| Crystal | Symmetry | System | Theory | Remark | Result | measured |
|---|---|---|---|---|---|---|
| YSc₂SiC | P4/mmm, #123 | - | r²SCAN-L | - | density of states within about 0.2 eV of the Fermi level 0.473 states/eV per atom | - |
| RbGeO | I4/mmm, #139 | - | r²SCAN+rVV10 | - | density of states within about 0.2 eV of the Fermi level 0.174 states/eV per atom | - |
| Pt₂Ge₃Se₅ | R3̄m, #166 | under an applied pressure of 6 GPa | r2SCAN | doubtful | density of states within about 0.2 eV of the Fermi level 0.378 states/eV per atom | - |
| SrCuSe₂ | Cmcm, #63 | in the unit cell of SrCuS₂ | HSE06 | - | density of states within about 0.2 eV of the Fermi level 0.097 states/eV per atom | - |
| CaPt₂ZnGe | P4/nmm, #129 | - | LDA | - | density of states within about 0.2 eV of the Fermi level 0.490 states/eV per atom | - |
| CaCuFeGe₂ | I4̄m2, #119 | +2.4% biaxial strain parallel to (001) | optB88-vdW | not the ground state | density of states within about 0.2 eV of the Fermi level 0.669 states/eV per atom; spin polarisation near the Fermi level -29.72 %; largest spin moment on one atom 2.010 μB | - |
| TiSi2-type titanium digermanide | - | under uniaxial strain of +2% in the [100] direction | LDA | - | density of states within about 0.2 eV of the Fermi level 0.367 states/eV per atom | - |
| Ti₃Pd₅ | P4/mmm, #123 | - | WC | - | density of states within about 0.2 eV of the Fermi level 0.692 states/eV per atom | - |
| Mg3VIr4 | R-3m | - | SCAN | - | density of states within about 0.2 eV of the Fermi level 0.409 states/eV per atom | - |
| La₄NiPt₃Sn₂ | Cm, #8 | +2% biaxial strain parallel to (010) | LDA (VWN) | - | density of states within about 0.2 eV of the Fermi level 0.675 states/eV per atom | - |
| PbZnBiH | P3m1, #156 | - | optPBE-vdW | - | density of states within about 0.2 eV of the Fermi level 0.119 states/eV per atom | - |
| iron | Fm3̄m, #225 | - | PBEsol+SOC | - | density of states within about 0.2 eV of the Fermi level 1.644 states/eV per atom; largest spin moment on one atom 0.420 μB; largest orbital moment on one atom, in size 0.010 μB | Fe (γ (fcc)): ordered moment 0.7 μB (for Fe, precipitates in fcc copper, 1.5-4.6 K, neutron diffraction) |
| ZrCu₂Sn | P6₃/mmc, #194 | - | HSE06 | - | density of states within about 0.2 eV of the Fermi level 0.134 states/eV per atom | - |
| ordered Sc₃Al₀.₅Ga₀.₅O | Fmmm, #69 | ε = -1.5% along [010], all other strain components zero | r2SCAN | - | density of states within about 0.2 eV of the Fermi level 0.517 states/eV per atom; energy relative to the unstrained cell 2.801 meV/atom; uniaxial stress, positive in tension -3.643 GPa | - |
| Mg2AuCu3 | R-3m | - | TASK | - | density of states within about 0.2 eV of the Fermi level 0.376 states/eV per atom | - |
| Y₂CuGe₆ | Amm2, #38 | under uniaxial strain of +2% in the [010] direction | r2SCAN | - | density of states within about 0.2 eV of the Fermi level 0.233 states/eV per atom; energy relative to the unstrained cell 3.071 meV/atom; uniaxial stress, positive in tension 2.636 GPa | - |
| YCo₂Si₂ | I4/mmm, #139 | under an applied pressure of 20 GPa | r2SCAN | - | density of states within about 0.2 eV of the Fermi level 0.418 states/eV per atom | - |
| UPt₅Al₂ | I4/mmm, #139 | - | r²SCAN-L | - | density of states within about 0.2 eV of the Fermi level 0.695 states/eV per atom; spin polarisation near the Fermi level 64.18 %; largest spin moment on one atom 2.212 μB | - |
| Sr₂CdGeN | P2₁/m, #11 | -3% biaxial strain parallel to (001) | r²SCAN+D3(BJ) | - | density of states within about 0.2 eV of the Fermi level 0.405 states/eV per atom; mean in-plane stress, positive in tension -3.426 GPa | - |
| Cu₂PtAl₃ | P4/mmm, #123 | - | r2SCAN | - | density of states within about 0.2 eV of the Fermi level 0.233 states/eV per atom; shear modulus (Hill average) 45.96 GPa; Young's modulus (Hill average) 125.2 GPa; elastic constant C11 163.3 GPa; elastic constant C12 149.1 GPa; elastic constant C13 126.6 GPa | - |
| In₂GaPBi₂ | I4̄m2, #119 | - | PBEsol+D3(BJ) | - | density of states within about 0.2 eV of the Fermi level 0.091 states/eV per atom | - |
| Pt₃Fe₃Cu₂ | Cmmm, #65 | - | PBEsol | - | density of states within about 0.2 eV of the Fermi level 0.691 states/eV per atom; spin polarisation near the Fermi level -55.57 %; largest spin moment on one atom 3.049 μB | - |
| NbNi₂Al | P4/mmm, #123 | - | LDA (VWN)+SOC | - | density of states within about 0.2 eV of the Fermi level 0.684 states/eV per atom | - |
| Pt₂Ga | P6₃/mmc, #194 | - | HLE17 | - | density of states within about 0.2 eV of the Fermi level 0.216 states/eV per atom | - |